Simulation summary

r2SCAN gives trigonal CaAl2C2 (P-3m1) a theoretical Kane parameter Ep for the transition across the lowest direct bandgap of 0.52 eV.
r2SCAN gives orthorhombic K2O (dipotassium monoxide) (Pnma) a theoretical Kane parameter Ep for the transition across the lowest direct bandgap of 0.00 eV.